First-principles data

Ti2PbBaO6 in I4mm
functional: LAK
theoretical energy gap: 2.7 eV

fcc palladium, (001) surface plane, slab thickness = 5.9 Å
functional: revPBE
electron work function: 5.0 eV
experiment: Pd (Fm-3m): work function = 5.12 eV (given as chemical potential of solid metal)

ordered Cs0.5Rb0.5O3Cl in R3m
functional: LAK
direction-averaged hole mass m_h (harmonic mean): 4.307 m_0

Ni3Fe2 in C2/m
functional: EAM (force field)
lowest Γ-point phonon frequency excluding acoustic modes (imaginary reported as negative): 209.7 cm-1